Calculated properties

amorphous SiO2 with 4.1 OH per nm², band of the rock of CH2 bonded to two C (mixed with the rock of CH3 bonded to C; one mode per cell) at the reacting site before the step O-H* + O-Ru(EtCp)* → (O)2Ru* + EtCpH (earlier: Ru(EtCp)(dmpd) binds at O-H and loses dmpd as Hdmpd; dmpd = 2,4-dimethylpentadienyl), 1.5 nm² cell by rev-vdW-DF2 (remark: such values missed their lab check in r2SCAN+rVV10; one small patch, and a learned potential made the glass) → harmonic wavenumber 768 1/cm